First-principles data

Formula & Space group & Method & Result \\
\hline
C12H20N2NiO12 & P-1 & r2SCAN+U+rVV10 & distance to the convex hull 104 meV per atom; crystallographic density D_x 1.88 g/cm3 \\
GdPSe2S2 & P-1 & r2SCAN+rVV10 & distance to the convex hull 11 meV per atom; atomisation energy per atom 4.33 eV atom⁻¹; crystallographic density D_x 4.51 g/cm3 \\